First-principles data

hybrid DFT (HSE06) run on cubic BP, C in an interstitial position, neutral (remark: from a small supercell, whose images affect the defect strongly) finished: distance from C to B (the nearest B) = 1.44 Å, stretching force constant between C and B (the nearest B) = 33.9 eV/Å², distance from C to P (the 2 nearest P) = 1.70 Å, stretching force constant between C and P (the 2 nearest P) = 22.4 eV/Å²